With scalar-relativistic MP2, we obtain for an isolated pair of neutral N and Sn atoms (lowest electronic state found, head-on collision, by centre-of-mass energy) (remark: not checked against measurements) a minimum internuclear distance at a collision energy of 1 eV of 1.511 Å, a minimum internuclear distance at a collision energy of 3 eV of 1.446 Å, a minimum internuclear distance at a collision energy of 10 eV of 1.313 Å, a minimum internuclear distance at a collision energy of 30 eV of 1.130 Å, a minimum internuclear distance at a collision energy of 100 eV of 0.881 Å and a minimum internuclear distance at a collision energy of 300 eV of 0.658 Å.